Crystal & Symmetry & System & Theory & Remark & Smallest-magnitude principal value of the ¹¹B hyperfine tensor [MHz] & Intermediate-magnitude principal value of the ¹¹B hyperfine tensor [MHz] & Boron-11 HFC principal value (largest in magnitude) [MHz] & Core contribution to A$_{iso}$(¹¹B) [MHz] \\
\hline
BN & F-43m & $\mathrm{H_{i}}$-$\mathrm{Mg_{B}}$ pair, charge +1, spin 1/2, about Cs symmetry, nucleus: B with 4 N at 1.52 to 1.57 Å, 1.52 Å from the atom with the most spin & HSE & probably depends on the cell's size; in a test radical the isotropic part was over 25% off the all-electron value & -13.1 & -15.1 & -17.5 & 0.85 \\